DFT results

| compound | symmetry | functional | remark | formation enthalpy [eV/atom] |
|---|---|---|---|---|
| Ba2SrCaS4 | P2/m | LDA | doubtful: it includes the strain energy of another functional's geometry | -2.23 |